Simulation summary

| formula | space group | system | theory | remark | result |
|---|---|---|---|---|---|
| CoPTe(001) surface | P2_13 | 11.5 Å film | WC | doubtful: the gap is so narrow that the bands may be crossed or inverted | calculated smallest direct gap 0.114 eV |
| hexagonal digallium trisulfide | - | Cd replacing Ga (site 2 of 2), 1 in 12 | LDA | doubtful: it includes the strain energy of another functional's geometry | substitution energy 1.42 eV |
| Au4Ga3La2Si | P-4m2 | - | r2SCAN | - | density of states within about 0.4 eV of the Fermi level 0.467 states/eV per atom |
| HfPt3S3Se5 | Cm | neutral vacancy on the Se sublattice (site 2 of 5), 24-atom cell, from the pure elements | MS0 | doubtful: it includes the strain energy of another functional's geometry | defect formation energy 1.71 eV |